DFT results

[DFT-r2SCAN] Mo2Na2S3 in P-1, triclinic, neutral vacant sulfur site, S-rich: formation energy E_f = 2.76 eV
[DFT-r2SCAN] ZrSi2N4 in P-3m1, neutral N vacancy, N-rich: formation energy E_f = 3.10 eV